First-principles data

compound  theory  binding of CO [kJ/mol]  binding of N2 [kJ/mol]  binding of CO2 [kJ/mol]  largest sphere that passes [Å]
Cu at the Al site of silica chabazite containing 2 Ge  Ours   (PBE-D4)  144  65.5  40.5  3.1